Calculated properties

Q: What does r²SCAN give for hexagonal Hf3Mo3AlAs2 (hafnium molybdenum aluminum arsenide) [P-62m, no. 189]?
A: The D_calc is 10.84 g/cm3, the energy of cohesion is 5.62 eV atom⁻¹ and the DOS at the Fermi level is 0.647 per eV per atom.